First-principles data

compound & system & functional & remark & C 1s CLS (ref.: C bonded to 3 H and In in InMe3 gas) [eV] \\
\hline
(0001) surface of α-quartz (SiO$_{2}$) with 9.7 geminal silanol groups per nm² & C atom (in C2H6In; bonded to 3 H and In; one of 2 alike) of the adsorbed product of the step O-H* + InMe3 → O-InMe2* + CH4, coverage 0.70 per nm² & HSE06 ΔSCF on r²SCAN+rVV10 geometries & not checked against measurements; the product may have lower forms & 0.06 \\